Calculations on orthorhombic Si<sub>2</sub>N<sub>2</sub>O(110) covered by monoclinic Te<sub>2</sub>O<sub>5</sub>(001) with r2SCAN+rVV10 yield an interface separation energy of 2.48 J m⁻², a minimum interfacial distance of 1.64 Å and a potential step due to the interface dipole of 0.45 eV.
Calculations on the MgF<sub>2</sub>(110)/Bi(0001) interface with r2SCAN+rVV10 yield a separation between the metal and substrate slabs of 2.49 Å.
Calculations on orthorhombic SrSnO<sub>3</sub>(010) covered by L21 Co<sub>2</sub>FeAl(100) with r2SCAN+rVV10 (remark: this method failed a lab check: work of separation) yield an interface separation energy of 2.66 J m⁻².
With r2SCAN with hybrid band edges, we obtain for Al<sub>0.8</sub>Zr<sub>0.2</sub>O<sub>1.37</sub>N<sub>0.15</sub> deposited on GaN (remark: a learned potential made the glass; this method failed a lab check: barrier for electrons) a CBO (barrier for electrons) of 2.125 eV.